Simulation summary

LiBe2Ge2 in P4/nmm
functional: SCAN
remark: doubtful
electronic density of states near the Fermi level (within about 0.2 eV): 0.208 states/eV per atom